First-principles data

r²SCAN+rVV10 run on a-SiO2 surface with OH coverage of 4.1 nm⁻², etch step (*O)SiF3 + H2S(g) → *OH + SiF3(SH)(g) (H2S breaking the last Si-O back bond; once the site has reacted with 2 HF), Si center with bond distances of 1.56, 1.57 and 1.57 Å to F and 1.60 Å to O before reaction, 1.60 Å bond cleaved, 1.45 nm² simulation cell (remark: this method missed its lab check on barriers; one patch of a glass that a learned potential made; one site of one small amorphous model; the surface is metastable, as it has a lower form) finished: E_act (adsorbed reactants → TS) = 1.50 eV, E_TS (relative to separated reactants) = 1.08 eV, transition-state energy relative to the adsorbed products = 0.69 eV
ωB97M-V//r²SCAN+rVV10 run on a-Si3N4 surface bearing 4.3 NH2 groups and 4.3 NH groups per nm², reaction toluidine → C7H8N* + H* (by N-H scission, opening one of the surface's Si-N bonds; toluidine = p-toluidine), slab cell with a surface area of 1.16 nm² (remark: r2SCAN+rVV10 missed its lab check on barriers; its edge-sharing tetrahedra may be unusually reactive; one patch of a glass that a learned potential made; the slab has a lower form) finished: surface reaction barrier starting from the adsorbed state = 1.61 eV, apparent activation energy relative to the separated reactants = 0.66 eV
r²SCAN+rVV10 run on Si(100)(2×1)-H, one H atop each dimer atom, etch step (*Ge)2(*GeH)SiF + HF(g) + H2O(g) → (*Ge)2SiF2 + *GeH2 + H2O(g) (HF breaking the Si-Ge dimer bond, with H2O as the proton's relay; Ge in place of three of the site's Si neighbours), A = 1.18 nm² per surface cell (remark: this method missed its lab check on barriers; a higher saddle may lie on the way; a lower path may exist; the saddle covers only a later part of the step) finished: E(TS) − E(adsorbed state) = 0.83 eV, E_TS relative to the separated reactants = 0.00 eV
rev-vdW-DF2//r²SCAN+rVV10 run on bare TiN(100), reaction ethanedithiol → C2H5S2* + H* (by S-H scission, with the H going to the surface's N; ethanedithiol = 1,2-ethanedithiol), 1.16 nm² cell (remark: r2SCAN+rVV10 missed its lab check on barriers; its electronic state is in doubt) finished: surface reaction barrier starting from the adsorbed state = 0.19 eV
r²SCAN+rVV10 run on fluorinated In2O3(111) surface of the bixbyite phase at a F coverage of 3.4 nm⁻², ligand transfer F* + HI → I* + HF, which hands I to a top In atom (originally bonded to 3 O and 3 F), A = 1.78 nm² per surface cell (remark: this method missed its lab check on barriers) finished: E(TS) − E(adsorbed state) = 0.56 eV, E_TS relative to the separated reactants = 0.24 eV, E_TS − E_products(ads) = 1.99 eV, E_a,overall (largest rise from any state to a later one, incl. desorption) = 1.12 eV
rev-vdW-DF2//r²SCAN+rVV10 run on amorphous Ta2O5 with 4.7 OH per nm², reaction C4H9S* + H2 → BuSH + H* at a full inhibitor layer of butanethiol (bound by BuSH + OH* → C4H9S* + H2O; 3.1 per nm²), 1.27 nm² cell (remark: r2SCAN+rVV10 missed its lab check on layers' densities and losses; one patch of a glass that a learned potential made; the slab has a lower form) finished: surface reaction barrier starting from the adsorbed state = 1.22 eV, apparent activation energy relative to the separated reactants = 1.18 eV, ΔE_r for forming the adsorbed products from the non-interacting reactants = 0.79 eV, E(separated products) − E(separated reactants) = 1.51 eV, energy required to desorb the gaseous product = 0.72 eV
HSE06-D3(BJ)//r²SCAN+rVV10 with a ωB97M-V cluster correction run on hydrogen-passivated silicon (001) 2×1 surface having SB steps without rebonded edge atoms, reaction H* + H* → H2(g) (recombinative desorption) at two neighbouring atoms of a step's edge (Ge-H and Ge-H), lateral cell area of 4.73 nm² (remark: r2SCAN+rVV10 missed its lab check on barriers; a spin crossing wasn't calculated; a state with two lone dangling bonds may have a lower, spin-polarized form) finished: activation energy barrier (E_a) = 2.25 eV, barrier for the back reaction of the adsorbed products = 0.31 eV
r²SCAN+rVV10 run on clean Ru(0001), reaction C4H9S* + NH3 → BuSH + NH2* at a full inhibitor layer of butanethiol (bound by BuSH → C4H9S* + ½ H2; 5.7 per nm²), slab cell with a surface area of 1.57 nm² (remark: this method missed its lab check on layers' densities and losses; a higher saddle may lie on the way; includes a rearrangement of the surface) finished: surface reaction barrier starting from the adsorbed state = 1.38 eV